Simulation summary

dimerized Si₀.₅Ge₀.₅(100)-(2×1) with all dimer atoms singly capped by hydrogen, etch step (*Si)Si(OH)3 + H2O(g) → *SiH + Si(OH)4(g) (H2O breaking the last Si-Si back bond; once the site has reacted with 2 H2O), at the Si that starts bonded to O at 1.63, O at 1.64, O at 1.64 and Si at 2.35 Å, whose 2.35 Å bond breaks, 1.22 nm² cell by transition-state theory on RPBE//r²SCAN+rVV10 (remark: r2SCAN+rVV10 missed its lab check on barriers; one random arrangement of the alloy) → log10 of the rate of crossing the barrier in s⁻¹ (from the gas at 1 Torr, per free site, 25 °C) -19.1, log10 of the rate of crossing the barrier in s⁻¹ (from the gas at 1 Torr, per free site, 250 °C) -10.1, log10 of the rate of crossing the barrier in s⁻¹ (from the gas at 1 Torr, per free site, 600 °C) -5.2, log10 of the rate constant of crossing the barrier in s⁻¹ (from the adsorbed state, 25 °C) -10.9
cuprite (cuprous oxide), chlorine-vacancy pair (Cl(O)–V(O)), in its lowest form at each charge by DD-r²SCAN (remark: not checked against measurements) → transition level above valence band (+1/0) 1.01 eV, pressure coefficient of the transition level's height above the valence band (+1/0) -71 meV/GPa, pressure coefficient of the transition level's depth below the conduction band (+1/0) 92 meV/GPa